Calculated properties

r²SCAN+rVV10 predicts that K₂ZnGeTe₄ (I-42m) has a Vzz(Te) of 51.0 ×10²¹ V/m² and a tellurium electric field gradient (EFG) asymmetry parameter of 0.59.

r2SCAN predicts that AgZnGaAl2 (P21/m) has a Vzz(Ga) of -3.27 ×10²¹ V/m², a gallium electric field gradient (EFG) asymmetry parameter of 0.74, a magnitude of the Ga quadrupole coupling constant of 13.5 MHz and a Ga NQR frequency ν_NQR (highest line) of 7.35 MHz.

r2SCAN predicts that LaCe₂CuN₄ (Cmcm) has a Vzz(La) of 9.42 ×10²¹ V/m², a lanthanum electric field gradient (EFG) asymmetry parameter of 0.14, a magnitude of the La quadrupole coupling constant of 46.9 MHz, a La NQR frequency ν_NQR (highest line) of 10.0 MHz, a Vzz(Ce) of 10.3 ×10²¹ V/m² and a cerium electric field gradient (EFG) asymmetry parameter of 0.28.

r2SCAN gives Ba6Rh2S (R-3) a Vzz(Ba) of -9.64 ×10²¹ V/m², a barium electric field gradient (EFG) asymmetry parameter of 0.38, a magnitude of the Ba quadrupole coupling constant of 55.0 MHz, a Ba NQR frequency ν_NQR (highest line) of 28.2 MHz, a Vzz(Rh) of -1.93 ×10²¹ V/m² and a rhodium electric field gradient (EFG) asymmetry parameter of 0.00.

r2SCAN predicts that Hf₃GeO₈ (P-43m) has a Vzz(Hf) of -35.3 ×10²¹ V/m², a hafnium electric field gradient (EFG) asymmetry parameter of 0.00, a magnitude of the Hf quadrupole coupling constant of 2875 MHz, a Hf NQR frequency ν_NQR (highest line) of 616 MHz and a Vzz(Ge) of 0.00 ×10²¹ V/m².

r²SCAN+rVV10 predicts that RbAg₂IBr₂ (P2₁/m) has a Vzz(Rb) of 1.93 ×10²¹ V/m², a rubidium electric field gradient (EFG) asymmetry parameter of 0.01, a magnitude of the Rb quadrupole coupling constant of 6.24 MHz, a Rb NQR frequency ν_NQR (highest line) of 3.12 MHz, a Vzz(Ag) of 3.16 ×10²¹ V/m² and a silver electric field gradient (EFG) asymmetry parameter of 0.68.

r²SCAN+rVV10 predicts that LiBaLaCl6 (P-31c) has a Vzz(Cl) of -2.60 ×10²¹ V/m², a chlorine electric field gradient (EFG) asymmetry parameter of 0.73, a magnitude of the Cl quadrupole coupling constant of 5.13 MHz and a Cl NQR frequency ν_NQR (highest line) of 2.78 MHz.

r2SCAN gives Mg₅In₆Bi (Immm) a Vzz(Bi) of 27.7 ×10²¹ V/m², a bismuth electric field gradient (EFG) asymmetry parameter of 0.01, a magnitude of the Bi quadrupole coupling constant of 283 MHz and a Bi NQR frequency ν_NQR (highest line) of 47.1 MHz.

r2SCAN predicts that wurtzite boron phosphide has a Vzz(B) of 0.143 ×10²¹ V/m², a boron electric field gradient (EFG) asymmetry parameter of 0.00, a magnitude of the B quadrupole coupling constant of 0.141 MHz, a B NQR frequency ν_NQR (highest line) of 0.070 MHz, a Vzz(P) of 0.56 ×10²¹ V/m² and a phosphorus electric field gradient (EFG) asymmetry parameter of 0.00.

r2SCAN gives Sc₂TiAl₉ (P4/mmm) a Vzz(Sc) of 0.49 ×10²¹ V/m², a scandium electric field gradient (EFG) asymmetry parameter of 0.00, a magnitude of the Sc quadrupole coupling constant of 2.59 MHz, a Sc NQR frequency ν_NQR (highest line) of 0.555 MHz, a Vzz(Ti) of -0.91 ×10²¹ V/m² and a titanium electric field gradient (EFG) asymmetry parameter of 0.00.

r2SCAN gives Pd8Al2Se (P4/mmm) a Vzz(Al) of -0.21 ×10²¹ V/m², an aluminum electric field gradient (EFG) asymmetry parameter of 0.00, a magnitude of the Al quadrupole coupling constant of 0.728 MHz and an Al NQR frequency ν_NQR (highest line) of 0.218 MHz.

r2SCAN gives SrZrN₂ (P4/nmm) a Vzz(Sr) of 2.51 ×10²¹ V/m², a strontium electric field gradient (EFG) asymmetry parameter of 0.00, a magnitude of the Sr quadrupole coupling constant of 18.5 MHz, a Sr NQR frequency ν_NQR (highest line) of 3.09 MHz, a Vzz(Zr) of 1.40 ×10²¹ V/m² and a zirconium electric field gradient (EFG) asymmetry parameter of 0.00.